MgLa₁₄Bi (space group P4/mmm), neutral vacant La site (site 2 of 5), 32-atom host supercell, chemical potentials taken from the elemental phases / LDA (remark: doubtful: it includes the strain energy of another functional's geometry) / energy of formation: 1.86 eV
TaVMo₆ (space group P4/mmm), neutral vanadium on the Mo site (site 2 of 3), 32-atom host supercell, chemical potentials taken from the elemental phases / PBEsol / energy of formation: -0.08 eV